Task: estimate the r²SCAN result for TaMoC [C2/m].
Answer: interband ε_2 at 0.5 eV 44, interband ε_2 at 0.75 eV 40, interband ε_2 at 1 eV 29, interband ε_2 at 1.25 eV 32, interband ε_2 at 1.5 eV 31 and interband ε_2 at 2 eV 23